DFT results

1. calcium gold gallium germanide Ca₂Au₃Ga₄Ge (P4̄m2): r2SCAN g(EF) 0.36 per eV per atom
2. lanthanum nickel copper antimonide La₂Ni₃CuSb₄ (P4̄m2): r2SCAN nearest-neighbour bond length d(Ni–Sb) 2.53 Å, nearest-neighbour bond length d(Cu–Sb) 2.61 Å, nearest-neighbour bond length d(La–Ni) 3.31 Å